1. t-Hf0.5Zr0.5O2:La (P42/nmc) with 6.25% La on the cation sublattice and 1.56% charge-compensating V_O on the O sublattice, clamped to the polar phase's (001) plane at -3% biaxial strain, in its own lowest orientation, one quasi-random Hf15Zr15La2O63 cell: DFT-PBEsol (remark: not checked against measurements; the tetragonal cell is distorted, and is tetragonal only on average) calculated band gap (counting any defect levels) 4.04 eV
2. an O vacancy near the interface of SiO2 on Si(001) (model 2), 5.0 Å into the amorphous SiO2 from interface 1, total charge +1, reaction: Si-H-Si → Si-Si + H on a nearby anion: HISS (remark: one path at one site in one model; the products have a lower arrangement; not checked against measurements) barrier height for the reverse reaction 1.37 eV, reaction energy (negative = exothermic) 1.30 eV
3. amorphous mixed oxide of indium, gallium and zinc in the atomic proportions 10:1:1, O atom (bonded to 2 In, 1 Ga and 1 Zn; to 2 In and 1 Ga without the defect; 3.60 Å from the defect) at interstitial H (charge +1; as a hydroxyl; nearest metals Zn at 2.4 Å, In at 2.6 Å, Ga at 2.6 Å, In at 2.7 Å and In at 2.8 Å): LAK on r2SCAN geometries (remark: such values missed their lab check; a learned potential made the glass; the sign means little, as η is near 1) ¹⁷O quadrupole coupling C_Q (eQV_zz/h) -3.35 MHz
4. the gas-phase dissociative ionization e⁻ + HfCl(OMe) → Hf(OMe)⁺ + Cl + 2 e⁻: CCSD(T)//ωB97X-D3(BJ) (remark: not checked against measurements; the spin-orbit correction may lower a closed shell slightly too much; spin-contaminated) Eth (thermochemical, 0 K) 11.38 eV
5. β-Si3N4(0001) with 6.0 OH and 6.0 NH per nm², surface Si atom (bonded to O and 3 N; 1.3 Å below the surface's top heavy atom; one of 9 alike): r2SCAN on r2SCAN+rVV10 geometries (remark: the surface is metastable, as it has a lower form) ground-state Bader charge of Si 3.12 e, Bader charge of Si with the core hole (hole charge included) 3.17 e
6. gas-phase dissociation ZrCp(NMe2)2 → ZrCp(NMe2) + NMe2: r2SCAN-D4//ωB97X-D3(BJ) (remark: not checked against measurements) 0 K bond dissociation energy 3.61 eV
7. NH3 attack on a Si(OSiH3)2(OH)-OSiH3 cluster representing SiO2 with Si–O bond rupture in aqueous medium, 3 further explicit waters, etchant at 1 mol/L, associative path: ωB97M-V/C-PCM//B3LYP-D4 (remark: this method missed its lab check) effective activation Gibbs energy at 25 °C (maximum rise above the lowest preceding minimum, reactants included) 114.2 kJ/mol, log₁₀(k_TST/s⁻¹) per bond (25 °C, [etchant] = 1 M) -7.2
8. NiF2(110) slab, reaction Ni(CH3)2* → Ni vacancy + Ni(CH3)2(g) at a top Ni atom (originally bonded to 5 F), 1.20 nm² cell: RPBE//r2SCAN+rVV10 (remark: not checked against measurements; another spin state is close in energy; includes a rearrangement of the surface) energy to desorb the etch product 1.17 eV
9. the reaction AlH2(N(CH3)3)* → AlH(N(CH3)3)* + H* on Al/Rh-terminated RhAl(110): rev-vdW-DF2 (remark: this method puts whole depositions too far uphill) ΔrE for separately adsorbed species -0.12 eV
10. gaseous GeMe3(NEtMe), name: (ethylmethylamino)trimethylgermane: ωB97X-D3(BJ) shortest Ge–C bond length (central atom to ligand) 1.948 Å, longest Ge–C distance from the central atom to a ligand 1.958 Å, distance between Ge and N 1.850 Å, smallest ∠(C–Ge–C) 109 deg, θ_max(C–Ge–C) 111 deg, smallest angle subtended at germanium by its carbon and nitrogen neighbours 107 deg
11. gas-phase ion-pair formation e⁻ + ZnCl(NEt2) → Zn(NEt2)⁺ + Cl⁻ + e⁻: B2GP-PLYP-D3(BJ)//ωB97X-D3(BJ) (remark: not checked against measurements) Eth (thermochemical, 0 K) 8.19 eV
12. clean (0001)-oriented α-Al2O3 surface, surface O atom (bonded to 3 Al, and to B of the adsorbate; 0.1 Å above the adsorbate-free surface's top heavy atom) beside intact adsorbed BF3, coverage 0.73 per nm²: r2SCAN on r2SCAN+rVV10 geometries (remark: partly dissociated, with a bond stretched by over 18%) ground-state Bader charge of O -1.66 e, Bader charge of O with the core hole (hole charge included) -0.95 e
13. amorphous TiO2 with 4.1 OH/nm², reaction O-H* + TiCl4 → O-TiCl3* + HCl at a full inhibitor layer of aniline (bound by aniline + OH* → C6H6N* + H2O; 2.7 per nm²), 1.46 nm² cell, gas at 10 Pa: transition-state theory on r2SCAN+rVV10 (remark: not checked against measurements; one patch of a glass that a learned potential made; with estimated vibrations) log10 of the reactive sticking coefficient at 250 °C 0.0
14. gas-phase oxidative addition Ir(EtCp) + SiH2Cl2 → IrH(SiHCl2)(EtCp): ωB97X-D3(BJ) d(Si–H) of the broken bond in the product 2.45 Å, MBO(Si···H) for the cleaved bond in the product 0.10, newly formed Ir–Si bond distance in the product 2.22 Å, Mayer bond order of the new Ir-Si bond in the product 1.09, newly formed Ir–H bond distance in the product 1.60 Å, Mayer bond order of the new Ir-H bond in the product 0.84
15. gas-phase dissociation SiH2(OSiMe3)⁻ → SiH2⁻ + OSiMe3: ωB97M-V//ωB97X-D3(BJ) (remark: not checked against measurements) ΔE_diss(0 K) 4.78 eV
16. a-InGaZnO4, Zn atom (bonded to 4 O at 1.92 to 2.08 Å), defect-free, quenched sample 3: HSE06 on r2SCAN geometries (remark: such values missed their lab check; a learned potential made the glass) ⁶⁷Zn NQCC (C_Q) 25.2 MHz
17. model SiOCH: methylated a-SiO2, 2.8 Si-CH3 nm⁻², 1.4 OH nm⁻², AsH3 adsorbed, 1.45 nm² cell: transition-state theory on HSE06-D3(BJ)//r2SCAN+rVV10 (remark: not checked against measurements; one patch of a glass that a learned potential made; the slab may have a lower form) Arrhenius parameter Ea of molecular desorption at 250 °C 0.38 eV, 150 °C rate constant for desorption as the intact molecule, as log10(k/s⁻¹) 9.8, 250 °C rate constant for desorption as the intact molecule, as log10(k/s⁻¹) 10.7, 350 °C rate constant for desorption as the intact molecule, as log10(k/s⁻¹) 11.2, 450 °C rate constant for desorption as the intact molecule, as log10(k/s⁻¹) 11.6
18. the gas-phase dissociative electron attachment e⁻ + SiH(NEt2) → SiH⁻ + NEt2: r2SCAN-D4//ωB97X-D3(BJ) (remark: not checked against measurements) Eth (thermochemical, 0 K) 2.34 eV
19. gaseous Rh(CO)3, name: tricarbonylrhodium: B2GP-PLYP-D3(BJ)//ωB97X-D3(BJ) (remark: not checked against measurements) ionisation energy (vertical) 7.99 eV, adiabatic ionisation energy 7.62 eV, vertical electron affinity EA_v 2.06 eV, adiabatic EA 2.70 eV, vertical detachment energy (VDE) of the anion 3.47 eV
20. monoclinic HfO2 in P2_1/c, Hf-site W, net spin 2 μB at charge -2 and 1 μB at charge -3, in a metastable form at charge -3: DFT-r2SCAN (remark: one charge is never the lowest (negative U); the same atoms are lower as another defect; one charge would lose its carrier to a band) configuration-coordinate difference ΔQ between the q = -2 and q = -3 equilibrium geometries 7.08 amu^½ Å, max. atomic displacement, -2/-3 0.89 Å
21. diamond cubic Si, complex formed by the O interstitial and In at a substitutional site, charge +1, Cs symmetry, local vibrational mode: the highest of 2, an asymmetric Si-O-Si stretch: DFT-r2SCAN (remark: the structure may be metastable in r2SCAN) harmonic frequency 970 cm⁻¹, harmonic mode frequency ω (64-site supercell, Brillouin zone sampled at one point) 961 cm⁻¹, ω_harm (¹⁶O→¹⁸O at defect O) 928 cm⁻¹, ω_harm (²⁸Si → ³⁰Si at one Si 1.63 Å from defect O) 965 cm⁻¹
22. the gas-phase reaction Si(CH3)3(N(CH3)2) + Si(OH)(OSiH3)3 → Si(OH)(CH3)3 + Si(OSiH3)3(N(CH3)2), second reactant: a molecular model of a lone silanol; surface modeled: silica: ωB97X-D3(BJ) internuclear separation of the reacting Si–N bond in the first reactant 1.74 Å, Mayer bond order (MBO) of the reactive Si–N bond in the first reactant 1.07, Hirshfeld partial charge on the Si atom of the first reactant 0.41 e, bond distance d(Si–O) (reactant 2, reacting bond) 1.63 Å, Mayer bond order of the reacting Si-O bond in the second reactant 1.34, Si Hirshfeld charge (reaction site, second reactant) 0.61 e
23. aqueous silicon–silicon bond oxidation in the Si(SiH3)(OH)F–SiH3 cluster model of Si with peracetic acid as the oxidizer, 3 further explicit waters, etchant at 1 mol/L, multistep oxidation: ωB97M-V/SMD//B3LYP-D4 (remark: this method missed its lab check; the change with temperature is unreliable) effective activation Gibbs energy at 80 °C (maximum rise above the lowest preceding minimum, reactants included) 72.6 kJ/mol, log₁₀(k_TST/s⁻¹) per bond (80 °C, [etchant] = 1 M) 2.1
24. dissociation of adsorbed CH3CH2CH2CH2 into adsorbed CH3CH2CH2CH and H on the Co/Si-terminated CoSi(100) surface: RPBE//rev-vdW-DF2 (remark: not checked against measurements) ΔrE for separately adsorbed species 0.39 eV